Computed values

At the r²SCAN+SOC level, KRb3As2O5 [Cm, No. 8] shows a SOC-corrected r2SCAN band gap of 3.86 eV.

According to r²SCAN, LaMo6S8 [R-3] has a ρλ product along the least favorable axis of 80.9 ×10⁻¹⁶ Ω m².

According to r²SCAN+U, Mn3Na2O7 [P-1, No. 2] has an energy separation between the spin-up and spin-down valence band maxima of 0.57 eV and a fully spin-polarised energy range at the bottom of the conduction band of 0.48 eV.

At the r²SCAN+U level, RuFeBaO6 [P312, No. 149] shows an atomic volume of 15 Å³ per atom.